{"formula": "intermediate in the gas-phase ligand-exchange reaction Rh(CH2CHCH2)3 + Zn(C2H5)2 → Rh(CH2CHCH2)2(C2H5) + Zn(CH2CHCH2)(C2H5)", "case": "multiplicity 1, old and new bonds coexisting, off-pathway", "xc": "PBE0-D3(BJ)//ωB97X-D3(BJ)", "remark": "not checked against measurements", "H_rel (298 K, separated reactants as zero) [kJ/mol]": 1.1}
{"formula": "product adduct in the gas-phase ligand-exchange reaction of SiHBr3 with AlH3 to give SiH2Br2 and AlH2Br", "case": "spin singlet", "xc": "PW6B95-D3(BJ)//ωB97X-D3(BJ)", "remark": "not checked against measurements", "H_rel (298 K, separated reactants as zero) [kJ/mol]": -115.1}
{"formula": "the reactant complex of the gas-phase protolysis TaH3Cp2 + HI → TaH3CpI + CpH", "case": "singlet", "xc": "r2SCAN-D4//ωB97X-D3(BJ)", "remark": "not checked against measurements", "H_rel (298 K, separated reactants as zero) [kJ/mol]": -34.0}
{"formula": "reactant-side complex (gas-phase protolysis, SiF2(OH)2 + H2O → SiF(OH)3 + HF)", "case": "spin singlet", "xc": "ωB97M-V//ωB97X-D3(BJ)", "remark": "not checked against measurements", "H_rel (298 K, separated reactants as zero) [kJ/mol]": -30.3}
{"formula": "product complex of the gas-phase protolysis Sc(Me-amd)Cp2 + HCOOH → Sc(HCOO)Cp2 + HMe-amd", "case": "singlet; HMe-amd: N,N'-dimethylacetamidine, Me-amd: N,N'-dimethylacetamidinate", "xc": "PW6B95-D3(BJ)//ωB97X-D3(BJ)", "remark": "not checked against measurements", "H_rel (298 K, separated reactants as zero) [kJ/mol]": -117.1}
{"formula": "reactant-side complex (gas-phase protolysis, AlH(CH3)2 + CH3SH → Al(CH3S)(CH3)2 + H2)", "case": "spin singlet", "xc": "ωB97M-V//ωB97X-D3(BJ)", "remark": "not checked against measurements", "H_rel (298 K, separated reactants as zero) [kJ/mol]": -60.2}
{"formula": "reactant complex of the gas-phase protolysis Ta((CH3)3CN)(N(CH3)2)3 + CH3OH → Ta((CH3)3CN)(N(CH3)2)2(CH3O) + HN(CH3)2", "case": "spin singlet", "xc": "PBE0-D3(BJ)//ωB97X-D3(BJ)", "remark": "not checked against measurements", "H_rel (298 K, separated reactants as zero) [kJ/mol]": -27.3}
{"formula": "product complex of the gas-phase ligand exchange TiCpCl3 + AlH3 → TiHCl3 + AlH2Cp", "case": "spin singlet", "xc": "ωB97M-V//ωB97X-D3(BJ)", "remark": "not checked against measurements", "H_rel (298 K, separated reactants as zero) [kJ/mol]": 11.1}
{"formula": "intermediate of the gas-phase oxygen transfer Ru(CO)3 + N2O → RuO(CO)3 + N2", "case": "singlet, in which the incoming O or N is bound to a CO's carbon, off the path", "xc": "r2SCAN-D4//ωB97X-D3(BJ)", "remark": "not checked against measurements", "H_rel (298 K, separated reactants as zero) [kJ/mol]": -349.6}
{"formula": "the reactant complex of the gas-phase protolysis MoBr4 + N2H4 → Mo(NH2NH)Br3 + HBr", "case": "triplet", "xc": "PW6B95-D3(BJ)//ωB97X-D3(BJ)", "remark": "not checked against measurements", "H_rel (298 K, separated reactants as zero) [kJ/mol]": -107.0}
{"formula": "reactant complex of the gas-phase abstraction SiH(N(CH3)2)3 + Br → SiH(N(CH2)(CH3))(N(CH3)2)2 + HBr", "case": "total electron spin 1/2", "xc": "ωB97M-V//ωB97X-D3(BJ)", "remark": "not checked against measurements", "H_rel (298 K, separated reactants as zero) [kJ/mol]": -50.0}
{"formula": "the product complex of the gas-phase ligand exchange MoO2Cl2 + Ga(CH3)3 → MoO2(CH3)Cl + Ga(CH3)2Cl", "case": "singlet", "xc": "PW6B95-D3(BJ)//ωB97X-D3(BJ)", "remark": "not checked against measurements", "H_rel (298 K, separated reactants as zero) [kJ/mol]": -99.1}
{"formula": "pre-reaction complex of the gas-phase silylation IrCl3 + SiHCl3 → Ir(SiCl3)Cl2 + HCl", "case": "spin multiplicity 3", "xc": "ωB97M-V//ωB97X-D3(BJ)", "remark": "not checked against measurements; strong spin-orbit coupling is left out", "H_rel (298 K, separated reactants as zero) [kJ/mol]": -81.5}
{"formula": "RC for the gas-phase protolysis Nb(N(CH3)2)5 + H2O2 → Nb(N(CH3)2)4(OOH) + HN(CH3)2", "case": "spin singlet", "xc": "PBE0-D3(BJ)//ωB97X-D3(BJ)", "remark": "not checked against measurements", "H_rel (298 K, separated reactants as zero) [kJ/mol]": -27.9}
{"formula": "reactant complex of the gas-phase oxidative addition IrCp + H2O → IrHCp(OH)", "case": "spin multiplicity 3", "xc": "ωB97M-V//ωB97X-D3(BJ)", "remark": "not checked against measurements; strong spin-orbit coupling is left out", "H_rel (298 K, separated reactants as zero) [kJ/mol]": -93.0}
{"formula": "product adduct in the gas-phase ligand-exchange reaction of Al(C2H5)2(CH3) with Zn(C2H5)2 to give Al(C2H5)3 and Zn(C2H5)(CH3)", "case": "spin singlet", "xc": "PW6B95-D3(BJ)//ωB97X-D3(BJ)", "remark": "not checked against measurements", "H_rel (298 K, separated reactants as zero) [kJ/mol]": -52.4}
{"formula": "reactant complex of the gas-phase abstraction Ru(CH3)Cp(CO)2 + NH2 → Ru(CH2)Cp(CO)2 + NH3", "case": "total electron spin 1/2", "xc": "PBE0-D3(BJ)//ωB97X-D3(BJ)", "remark": "not checked against measurements", "H_rel (298 K, separated reactants as zero) [kJ/mol]": -10.5}
{"formula": "reactant complex of the gas-phase oxidative addition Ir(C2H4)(acac) + SiH2Cl2 → IrH(SiHCl2)(C2H4)(acac)", "case": "singlet; acac: acetylacetonate", "xc": "PW6B95-D3(BJ)//ωB97X-D3(BJ)", "remark": "not checked against measurements", "H_rel (298 K, separated reactants as zero) [kJ/mol]": -189.1}
{"formula": "reactant-side complex (gas-phase protolysis, Rh(NH2)F5 + NH3 → Rh(NH2)2F4 + HF)", "case": "total electron spin 1/2", "xc": "r2SCAN-D4//ωB97X-D3(BJ)", "remark": "not checked against measurements; spin-contaminated", "H_rel (298 K, separated reactants as zero) [kJ/mol]": -105.2}
{"formula": "product adduct in the gas-phase ligand-exchange reaction of MoO(CH3)2Cl2 with Al(CH3)3 to give MoO(CH3)3Cl and Al(CH3)2Cl", "case": "spin singlet", "xc": "PBE0-D3(BJ)//ωB97X-D3(BJ) (ωB97X-V for some structures)", "remark": "not checked against measurements", "H_rel (298 K, separated reactants as zero) [kJ/mol]": -137.7}
{"formula": "the reactant complex of the gas-phase protolysis Ti(CH3)Cl3 + (CH3)2NNH2 → Ti(CH3N(CH3)NH)(CH3)Cl2 + HCl", "case": "singlet", "xc": "PBE0-D3(BJ)//ωB97X-D3(BJ)", "remark": "not checked against measurements", "H_rel (298 K, separated reactants as zero) [kJ/mol]": -63.9}
{"formula": "reactant complex of the gas-phase abstraction Pt(MeCp)(CH3)3 + F → Pt(cyclo[C(CH2)CHCHCHCH])(CH3)3 + HF", "case": "total electron spin 1/2", "xc": "r2SCAN-D4//ωB97X-D3(BJ)", "remark": "not checked against measurements", "H_rel (298 K, separated reactants as zero) [kJ/mol]": -220.0}
{"formula": "intermediate of the gas-phase ligand exchange Rh(acac)(cod) + Al(CH3)2Cl → Rh(cod)Cl + Al(acac)(CH3)2", "case": "singlet, with both the old and the new bonds; acac: acetylacetonate, cod: 1,5-cyclooctadiene", "xc": "PW6B95-D3(BJ)//ωB97X-D3(BJ)", "remark": "not checked against measurements", "H_rel (298 K, separated reactants as zero) [kJ/mol]": -104.7}
{"formula": "reactant-side complex (gas-phase protolysis, RhClI2 + HI → RhI3 + HCl)", "case": "spin singlet", "xc": "PW6B95-D3(BJ)//ωB97X-D3(BJ)", "remark": "not checked against measurements; a ground state's spin is unsure", "H_rel (298 K, separated reactants as zero) [kJ/mol]": -47.8}
{"formula": "entrance-channel complex of gas-phase protonolysis, VOCl3 + (CH3)2NNH2 → VO(CH3N(CH3)NH)Cl2 + HCl", "case": "spin singlet", "xc": "ωB97M-V//ωB97X-D3(BJ)", "remark": "not checked against measurements", "H_rel (298 K, separated reactants as zero) [kJ/mol]": -65.4}
{"formula": "post-reaction complex of the gas-phase protolysis Ir(CH3O)F5 + CH3OH → Ir(CH3O)2F4 + HF", "case": "S = 3/2", "xc": "PBE0-D3(BJ)//ωB97X-D3(BJ)", "remark": "not checked against measurements; strong spin-orbit coupling is left out", "H_rel (298 K, separated reactants as zero) [kJ/mol]": -77.3}
{"formula": "an intermediate of the gas-phase ligand exchange AlF3 + SnCl4 → AlClF2 + SnCl3F", "case": "singlet, with both the old and the new bonds", "xc": "r2SCAN-D4//ωB97X-D3(BJ)", "remark": "not checked against measurements", "H_rel (298 K, separated reactants as zero) [kJ/mol]": -77.3}
{"formula": "reactant complex of the gas-phase reaction CoCp2 + Si(OCH3)(OSiH3)3 → Co(CH3O)Cp + Si(OSiH3)3(cyclo[CHCHCHCHCH])", "case": "doublet; second reactant: a molecular model of a methoxy group; surface modeled: silica", "xc": "PW6B95-D3(BJ)//ωB97X-D3(BJ)", "remark": "not checked against measurements", "H_rel (298 K, separated reactants as zero) [kJ/mol]": -24.1}
{"formula": "reactant complex of the gas-phase abstraction MoH2(EtCp)2 + OH → MoH2(cyclo[C(CH2CH2)CHCHCHCH])(EtCp) + H2O", "case": "total electron spin 1/2", "xc": "PW6B95-D3(BJ)//ωB97X-D3(BJ)", "remark": "not checked against measurements", "H_rel (298 K, separated reactants as zero) [kJ/mol]": -138.8}
{"formula": "reactant complex of the gas-phase ligand exchange Ti(CH3)CpCl2 + Al(CH3)3 → Ti(CH3)2CpCl + Al(CH3)2Cl", "case": "spin singlet", "xc": "ωB97M-V//ωB97X-D3(BJ)", "remark": "not checked against measurements", "H_rel (298 K, separated reactants as zero) [kJ/mol]": -43.2}
{"formula": "initial complex of TaH3I2 with AlH3 on the gas-phase ligand-exchange pathway to TaH4I + AlH2I", "case": "spin singlet", "xc": "PBE0-D3(BJ)//ωB97X-D3(BJ)", "remark": "not checked against measurements", "H_rel (298 K, separated reactants as zero) [kJ/mol]": -198.1}
{"formula": "reactant complex of the gas-phase abstraction Cu(Me-amd) + Cl → Cu(CH3NC(CH3)NCH2) + HCl", "case": "doublet; Me-amd: N,N'-dimethylacetamidinate", "xc": "ωB97M-V//ωB97X-D3(BJ)", "remark": "not checked against measurements", "H_rel (298 K, separated reactants as zero) [kJ/mol]": -320.2}